Q: What does HSE06 + SOC give for Bi2Ge3S6 (R3m)?
A: The intrinsic carrier density at room temperature is 6.2e+20 per cm³, the intrinsic carrier density at 600 K is 6.3e+20 per cm³ and the intrinsic carrier density at 900 K is 6.8e+20 per cm³.